1. dehydrated amorphous SiO2 surface exposing strained silicon atoms and bearing 1.4 free OH groups per square nanometer, C atom (in C5HF6O2; bonded to 3 F and C; C-F 1.33 to 1.35 Å, C-C 1.55 Å) of reacted hexafluoroacetylacetone (enol) (split into C5HF6O2 (on Si) and H (on O)), at a coverage of 0.69/nm²: PBEsol ΔSCF on r2SCAN+rVV10 geometries (remark: not checked against measurements; one small patch, and a learned potential made the glass; the surface is metastable, as it has a lower form; other products may be lower) C 1s core-electron binding energy shift (ΔCEBE) relative to isolated Hhfac (C attached to 3 F and C, bonds to non-H atoms of 1.34, 1.34, 1.34 and 1.52 Å) -1.13 eV